DFT results

- orthorhombic Hg3CdSTe3 (Pmm2), +2.25% [100] uniaxial strain, lateral dimensions fixed: PET-OMAD-S (machine-learned potential) (remark: without LO-TO splitting) highest phonon wavenumber at q = 0 (without LO–TO splitting) 226 cm⁻¹
- rhombohedral Sn2Au3Ag3 (R3m): DFT (PBEsol) D(E) averaged from about 0.2 eV below to about 0.2 eV above EF 0.277 states/eV per atom
- rhombohedral TaAlK4Cl12 (R-3m), +1.6% (10-10) biaxial strain: AM05 (remark: doubtful) effective mass of electrons 1.69 m_0
- PtSi (P63mc): DFT (r2SCAN) K0 116 GPa